| compound | symmetry | case | functional | remark | result |
|---|---|---|---|---|---|
| Sc2PbHfO6 | R3 | Cd substituting for Sc (site 2 of 2), 1 in 8 | TM | - | calculated max. energy gap near EF 2.592 eV; calculated E_LUMO − E_HOMO 0.087 eV |
| tetragonal BaO2 | I4/mmm | Sc substituting for Ba, 5% Sc | r2SCAN | - | total spin magnetic moment of the cell 1 Bohr magnetons; largest atomic spin magnetic moment 0.673 Bohr magnetons |
| Ga1 La6 Sb2 | - | (10-10) surface slab, about 15 Å thick, orientation given in the ordered crystal's axes, with lutetium in place of the outermost lanthanum | HISS | - | calculated bandgap 0.0 eV |
| tetragonal Hf1 Te4 | P4/mcc | - | r²SCAN-L | - | cell volume per atom 32 Å³ per atom |
| orthorhombic Pb4 S3 Se1 | Pmmm | tellurium substitutional on selenium (Te_Se), 1 out of 4 | MACE-MPA-0 (machine-learned potential) | doubtful: it includes the strain energy of another functional's geometry | substitution energy E_sub 0.6 eV |
| LiMgN | F-43m | (110) surface, 7.0 Å film | WC | - | valence band maximum below the vacuum level 3.5 eV |
| tetragonal Ca2 Mg3 Y1(110) surface | P4/mmm | 8.1 Å thick film | PBEsol | - | γ_surf 0.8 J m⁻² |
| rhombohedral As1 Cs1 Pb1(010) surface | R3m | 10.9 Å thick film | r2SCAN | - | valence band maximum below the vacuum level 3.1 eV |
| tetragonal Mo1 Nb5 Sn2 | P-4m2 | neutral tin-site vacancy (V_Sn), calculated in a cell of 32 atoms | r2SCAN | - | DOS near EF (about ±0.4 eV) 0.983 states/eV per atom |
| Sr3SSe2 | Immm | neutral Se-on-S antisite, 30-atom cell, from the pure elements | r2SCAN | - | ΔEf 0.2 eV |
| tetragonal Pt1 Ta1 Zn2(110) surface | P4mm | 8.0 Å thick film | vdW-DF3-opt1 | doubtful: it includes the strain energy of another functional's geometry | γ_surf 2.0 J m⁻² |
| orthorhombic Ge1 Si1 Sn2 | Ama2 | - | PBEsol | - | softest optical mode frequency at q = 0 (negative if unstable) 21.56 cm^-1 |
| rhombohedral Cr1 F6 Mo1 | R-3 | - | GAM | - | largest atomic spin magnetic moment 3.082 Bohr magnetons |
| rhombohedral Pb1 Te2 Zn1 | R3m | nanosheet, 3-layer stack | LDA | doubtful | electron affinity 4.7 eV |
| TiCuAl5 | R3m | neutral O interstitial, 28-atom cell | r2SCAN | - | max. displacement of host atoms 0.071 Å |
| H2 Li1 N1 | - | neutral lithium-site vacancy (V_Li) in a sheet, calculated in a cell of 48 atoms | HSEsol | doubtful | workfunction 5.4 eV |
| Ru4RhAl5 | P4/mmm | Au substituting for Ru (site 1 of 2), 1 in 16 | PBEsol | - | substitution energy E_sub -0.1 eV |
| yttria | - | (001) surface slab, thickness ≈ 13 Å, Gd substituted for the outermost Y | HSE06 | - | valence band maximum below the vacuum level 4.4 eV |
| tetragonal zirconium titanate(110) surface | I41md | 9.4 Å thick film | HSEsol | doubtful: it includes the strain energy of another functional's geometry | γ_surf 1.0 J m⁻² |
| tetragonal Mo1 Pd4 | I4/m | neutral palladium on the molybdenum site (Pd_Mo), 30-atom simulation cell, Pd-rich chemical potentials | PBEsol | - | ΔEf -0.2 eV |
| hexagonal Ca5 Ir3 S12 | P-62m | - | HSE06 | - | ΔEf -1.1 eV per atom |
| cubic Hf2 Ir1 Mn1 | Fm-3m | cobalt substitutional on iridium (Co_Ir), 1 out of 8 | HSE06 | doubtful: it includes the strain energy of another functional's geometry | substitution energy E_sub 1.8 eV |
| 1T-palladium ditelluride | - | nitrogen substitutional on tellurium (N_Te), 1 out of 18 | SOGGA | doubtful: it includes the strain energy of another functional's geometry | substitution energy E_sub 3.9 eV |
| pyrite-type GeN2(001) surface | - | 7.0 Å thick film | LDA | - | calculated bandgap 1.1 eV |
| rhombohedral Br3 Cs1 In1(10-10) surface | R-3 | 4.7 Å thick film | GAM | doubtful: it includes the strain energy of another functional's geometry | γ_surf 0.1 J m⁻² |
| triclinic Al2 K2 S3 Se1 | P1 | - | PET-OMat-S (machine-learned potential) | - | cell volume per atom 29 Å³ per atom |
| B-V2O5 | C2/c | Re substituting for V, 1 in 8 | r2SCAN | doubtful | cell length b 4.699 Å; ⟨d⟩ from the doped site to its 3 NNs 1.776 Å |
| monoclinic Fe1 P4 Ru1 | P2/m | neutral ruthenium on the iron site (Ru_Fe), calculated in a cell of 24 atoms | r2SCAN | - | average displacement of first-nearest-neighbor atoms away from the defect site 0.066 Å; max. displacement of host atoms 0.071 Å |
| tetragonal Hf3 Si2(100) surface | P4/mbm | 17.4 Å thick film | r2SCAN | - | γ_surf 2.5 J m⁻² |
| CdSn3Te4 | P4/mmm | - | HSE06 | doubtful: it includes the strain energy of another functional's geometry | ΔEf -0.3 eV per atom |
| Mo2S2SeTe | C2/m | sheet, 3 layers | TASK | - | calculated minimum direct band gap 1.633 eV |
| RuRh3Co2 | P3m1 | (11-20) surface, 5.3 Å film | HISS | doubtful | workfunction 4.3 eV |